| Compound | Space group | Case | Theory | Remark | Calculated band gap [eV] | experiment |
|---|---|---|---|---|---|---|
| Si7C5Ge2 | R3m | at 1 gigapascals | BEEF-vdW | - | 0.0 | - |
| MgTiHgGa | Pmmm | - | HSE06 | - | 0.0 | - |
| PbTi2SnO6 | Fm-3m | - | mBJ | - | 1.6 | - |
| Ir7Sn | Fm-3m | - | SG4 | - | 0.0 | - |
| YNi2Pb | P63/mmc | - | PBEsol | - | 0.0 | - |
| ordered Sc2Te0.5Se2.5 | C2 | - | HSE06 | - | 1.6 | - |
| Lu4Si3GeO14 | R-3m | - | HSE06 | - | 6.4 | - |
| MgSc2N | P6_3/mmc | (0001) in-plane biaxial strain of +3% | MS1 | - | 0.0 | - |
| W6Mo3Cr3C7N5 | P1 | - | HSE06 | - | 0.0 | - |
| C4H12Br4FeP | F-43m | - | LDA | - | 0.9 | - |
| Ga4As3N | Pm-3m | - | BEEF-vdW | - | 0.0 | - |
| Fe2Sb3 | R-3c | - | HSE06 | - | 0.0 | - |
| Sc7Ni2Te2 | Imm2 | uniaxially strained by +3% along [100], zero transverse strain | HSE06 | - | 0.0 | - |
| Sn4Si3Ge | P3m1 | - | r2SCAN | - | 0.3 | - |
| Sc5Ag4Al | P4/mmm | - | HSEsol | - | 0.0 | - |
| ZrNb5Ir2 | P-4m2 | - | LDA | - | 0.0 | - |
| Mo3Rh | Pm-3n | -0.75% biaxial strain in the (110) plane | PBEsol | - | 0.0 | - |
| ZrTi5Ga2O2 | Amm2 | - | optB88-vdW | - | 0.0 | - |
| W | Fd-3m | +1.5% biaxial strain in the (001) plane | r2SCAN | - | 0.0 | unstrained W (Im-3m): band gap = 0 eV (a metal, no gap) |
| SrPbTeO6 | P312 | - | PBE0 | - | 4.2 | - |
| Ba2Cu2BiAs | P-6m2 | P-6m2 order with 0% unlike pairs | LDA | - | 0.0 | - |
| Hf2FeIn | P4/mmm | - | PBEsol+DMFT | - | 0.0 | - |
| RbAuC2 | P4_2/mmc | - | HSE06 | doubtful: two programs disagree under PBEsol | 3.1 | - |
| scheelite ZrGeO4 | - | shear strain of +6.75% between the [100] and [001] directions | TASK | - | 5.3 | - |